| Crystal | Space group | Case | Functional | Remark | Result |
|---|---|---|---|---|---|
| hafnon (hafnium silicate) | - | O vacancy, charge 0, atom: Hf with 7 O at 2.10 to 2.25 Å, 2.1 Å from the defect | HSE06 ΔSCF on r²SCAN geometries | such values missed their lab check, which had only other elements; the frozen core may make Hf's shifts 10 to 20% too large | EB(Hf 4f) − EB(Hf 4f, perfect crystal) -0.06 eV |
| amorphous HfO2 on amorphous In3GaZn2O8 | - | Hf atom (bonded to 5 O at 1.93 to 2.11 Å; 4.5 Å from the defect's centre; 1.5 Å into the amorphous HfO2 from the interface) at an O vacancy with added H (charge +1; 0.4 Å into the amorphous HfO2 from the interface) in a stack | PBEsol ΔSCF on HSE06 geometries | atoms' shifts narrowly missed their lab check; one small model of the interface; atoms move off their sites; the passivant doesn't stay bonded at the defect; the frozen core made Hf's shifts 21% too large in test molecules | defect-induced shift in the Hf 4f binding energy of the same atom 0.27 eV; Hf 4f initial-state shift referenced to the same atom without the defect 0.40 eV; ΔEB^final(Hf 4f), screening term only, vs. the same atom without the defect -0.13 eV |
| m-hafnium oxide | - | hafnium–oxygen divacancy, charge -2, on the O site with 3 Hf at 2.04 to 2.14 Å, atom: Hf with 6 O at 1.92 to 2.25 Å, 2.3 Å from the defect | HSE06 ΔSCF on r²SCAN geometries | such values missed their lab check, which had only other elements; the frozen core may make Hf's shifts 10 to 20% too large | EB(Hf 4f) − EB(Hf 4f, perfect crystal) -0.45 eV |
| all-amorphous HfO2-on-InGaZnO4 stack | - | Hf atom (bonded to 7 O at 2.08 to 2.33 Å; 5.7 Å into the amorphous HfO2 from the interface) in a stack | r²SCAN ΔSCF on HSE06 geometries | atoms' shifts narrowly missed their lab check; one small model of the interface; the frozen core made Hf's shifts 21% too large in test molecules | Hf 4f BE shift (reference: mean peak position inside the amorphous HfO2 film) 0.18 eV |
| all-amorphous La2O3-on-HfO2 stack | - | Hf atom (bonded to 6 O at 1.96 to 2.42 Å; 0.4 Å into the amorphous La2O3 from the interface) in a stack | HSE06 ΔSCF | atoms' shifts narrowly missed their lab check; one small model of the interface; the frozen core made Hf's shifts 21% too large in test molecules; includes this model's interface dipole | Hf 4f BE shift (reference: mean peak position inside the amorphous HfO2 film) -0.84 eV |
| single-layer MoS2 with an amorphous HfO2 overlayer | - | Hf atom (bonded to 6 O at 1.96 to 2.34 Å; 2.2 Å into the amorphous HfO2 from the interface) in a stack | HSE06 ΔSCF on HSE06+D3(BJ) geometries | atoms' shifts narrowly missed their lab check; one small model of the interface; the frozen core made Hf's shifts 21% too large in test molecules | Hf 4f BE shift (reference: mean peak position inside the amorphous HfO2 film) -0.24 eV |
| GaAs(110)–HfO2 interface structure | - | Hf atom (bonded to 6 O at 2.03 to 2.33 Å and 1 As at 2.82 Å; 1.7 Å into the amorphous HfO2 from the interface) in a stack | r²SCAN ΔSCF on HSE06 geometries | atoms' shifts narrowly missed their lab check; one small model of the interface; the frozen core made Hf's shifts 21% too large in test molecules | Hf 4f BE shift (reference: mean peak position inside the amorphous HfO2 film) -0.36 eV |
| o-Hf0.5Zr0.5O2(100) on a-SiO2 | - | Hf atom (bonded to 7 O at 2.04 to 2.23 Å; 6.2 Å from the defect's centre; 4.0 Å into the orthorhombic Hf0.5Zr0.5O2 from the interface) at interstitial H (charge +1; 2.2 Å into the orthorhombic Hf0.5Zr0.5O2 from the interface) in a stack | HSE06 ΔSCF | atoms' shifts narrowly missed their lab check; one small model of the interface; the alloy is an ordered stand-in; the frozen core made Hf's shifts 21% too large in test molecules | core-level Hf 4f binding-energy shift (relative to the mean line inside the orthorhombic Hf0.5Zr0.5O2 without the defect) 0.05 eV |
| HfZrO4 | Pc | C on O's site next to N on O's site, polar orthorhombic phase, Hf and Zr in alternate (001) planes, charge -1, on the O site with 2 Hf at 2.12 to 2.24 Å and 2 Zr at 2.15 to 2.26 Å and the O site with 2 Zr at 2.04 to 2.16 Å and 1 Hf at 2.13 Å, atom: Hf with 5 O at 2.03 to 2.36 Å, 1 N at 2.07 Å and 1 C at 2.31 Å, 2.1 Å from the defect | HSE06 ΔSCF on r²SCAN geometries | such values missed their lab check, which had only other elements; the frozen core may make Hf's shifts 10 to 20% too large | EB(Hf 4f) − EB(Hf 4f, perfect crystal) -1.24 eV |
| low quartz (silica) | - | Si-site Hf paired with a Si vacancy, charge 0, atom: Hf with 6 O at 1.89 to 2.77 Å, part of the defect | HSE06 ΔSCF on r²SCAN geometries | such values missed their lab check, which had only other elements; the frozen core may make Hf's shifts 10 to 20% too large | ΔEB(Hf 4f) relative to Hf_Si (q = 0) 0.51 eV |
| sandwich of non-crystalline HfO2 between TiN(001) slabs (oxygen content raised by 5.2 atoms per nm²) | - | Hf atom (bonded to 7 O at 2.06 to 2.34 Å and 1 N at 2.75 Å; bonded to the added N; 3.4 Å into the amorphous HfO2 from the electrode's outer plane) at N on O's site (2.1 Å into the amorphous HfO2 from the electrode's outer plane) in a stack | r²SCAN ΔSCF | atoms' shifts narrowly missed their lab check; one small model of the interface; the stack has a lower, rebuilt form; the frozen core made Hf's shifts 21% too large in test molecules | defect-induced shift in the Hf 4f binding energy of the same atom -0.06 eV |
| all-amorphous HfO2-on-Al2O3 stack | - | Hf atom (bonded to 5 O at 2.02 to 2.46 Å and 1 Hf at 3.43 Å; 1.7 Å from the defect's centre; 4.4 Å into the amorphous HfO2 from the interface) at an O vacancy (charge 0; 3.1 Å into the amorphous HfO2 from the interface) in a stack | HSE06 ΔSCF | atoms' shifts narrowly missed their lab check; one small model of the interface; the frozen core made Hf's shifts 21% too large in test molecules | Hf 4f core-level shift with respect to the mean binding energy in the interior of a-HfO2 without the defect -0.52 eV |
| all-amorphous HfO2-on-InGaZn4O7 stack | - | Hf atom (bonded to 5 O at 2.02 to 2.17 Å and 1 H at 2.24 Å; bonded to the added H; 0.3 Å into the amorphous HfO2 from the interface) at an O vacancy with added 2 H (charge +2; 0.1 Å into the amorphous InGaZn4O7 from the interface) in a stack | r²SCAN ΔSCF on HSE06 geometries | atoms' shifts narrowly missed their lab check; one small model of the interface; includes a wider rearrangement of the stack; the frozen core made Hf's shifts 21% too large in test molecules | Hf 4f core-level shift with respect to the mean binding energy in the interior of a-HfO2 without the defect 0.36 eV |
| HfO2 on In-terminated InP(001) | - | Hf atom (bonded to 5 O at 1.96 to 2.11 Å; 2.0 Å into the amorphous HfO2 from the interface) in a stack | HSE06 ΔSCF | atoms' shifts narrowly missed their lab check; one small model of the interface; the frozen core made Hf's shifts 21% too large in test molecules | Hf 4f BE shift (reference: mean peak position inside the amorphous HfO2 film) -0.30 eV |
| HfO2 on (001)-oriented Si | - | Hf atom (bonded to 7 O at 2.05 to 2.25 Å; 5.9 Å into the amorphous HfO2 from the interface) in a stack | HSE06 ΔSCF | atoms' shifts narrowly missed their lab check; one small model of the interface; the frozen core made Hf's shifts 21% too large in test molecules | Hf 4f BE shift (reference: mean peak position inside the amorphous HfO2 film) 0.06 eV |
| all-amorphous HfO2-on-InGa3Zn2O8 stack | - | Hf atom (bonded to 6 O at 2.01 to 2.50 Å; 5.6 Å into the amorphous HfO2 from the interface) in a stack | r²SCAN ΔSCF on HSE06 geometries | atoms' shifts narrowly missed their lab check; one small model of the interface; the frozen core made Hf's shifts 21% too large in test molecules | Hf 4f BE shift (reference: mean peak position inside the amorphous HfO2 film) -0.08 eV |
| amorphous HfO2 layer contacted on both sides by Pt(111) | - | Hf atom (bonded to 6 O at 2.05 to 2.44 Å and 2 Pt at 2.99 to 3.43 Å; 3.0 Å into the amorphous HfO2 from the electrode's outer plane) in a stack | PBEsol ΔSCF on r²SCAN geometries | atoms' shifts narrowly missed their lab check; one small model of the interface; the stack has a lower, rebuilt form; the shift's zero is unsure by a few tenths of an eV; the frozen core made Hf's shifts 21% too large in test molecules | Hf 4f binding energy shift relative to the average in amorphous HfO2 at 3 to 5.5 Å from the metal -0.02 eV; Hf 4f ΔBE (initial state only, vs. the a-HfO2 average taken 3–5.5 Å from the metal) 0.27 eV; ΔBE(Hf 4f) from final-state screening (vs. a-HfO2 average at 3–5.5 Å from the metal) -0.29 eV |
| HfSiO4 on (001)-oriented Si | - | Hf atom (bonded to 6 O at 1.97 to 2.68 Å; 3.1 Å into the amorphous HfSiO4 from the interface) in a stack | HSE06 ΔSCF | atoms' shifts narrowly missed their lab check; one small model of the interface; the frozen core made Hf's shifts 21% too large in test molecules | Hf 4f BE shift (reference: mean peak position inside the amorphous HfSiO4 film) -0.51 eV |
| HfO2 on the In-terminated (001) face of InAs | - | Hf atom (bonded to 6 O at 2.03 to 2.20 Å; 1.7 Å into the amorphous HfO2 from the interface) in a stack | HSE06 ΔSCF | atoms' shifts narrowly missed their lab check; one small model of the interface; the frozen core made Hf's shifts 21% too large in test molecules | Hf 4f BE shift (reference: mean peak position inside the amorphous HfO2 film) -0.16 eV |
| o-Hf0.5Zr0.5O2(100) on a-Al2O3 | - | Hf atom (bonded to 7 O at 2.07 to 2.29 Å; 1.0 Å into the orthorhombic Hf0.5Zr0.5O2 from the interface) in a stack | HSE06 ΔSCF | atoms' shifts narrowly missed their lab check; one small model of the interface; the alloy is an ordered stand-in; the frozen core made Hf's shifts 21% too large in test molecules | shift in hafnium 4f binding energy from the average for atoms inside the orthorhombic-phase Hf0.5Zr0.5O2 0.21 eV |
| monoclinic InGaZnO4 (IGZO) | P2/m | In-site Hf, Ga and Zn ordered in rows, charge +1, on the In site with 6 O at 2.17 to 2.23 Å, atom: Hf with 7 O at 2.07 to 2.33 Å, part of the defect | r²SCAN ΔSCF | such values missed their lab check, which had only other elements; the frozen core may make Hf's shifts 10 to 20% too large | ΔEB(Hf 4f) relative to Hf_Ga (q = +1) 0.38 eV; initial-state term of ΔEB(Hf 4f) (reference: Hf on the Ga site, defect charge +1) 0.46 eV; final-state relaxation contribution to the Hf 4f BE shift (reference: Hf on the Ga sublattice at charge +1) -0.08 eV |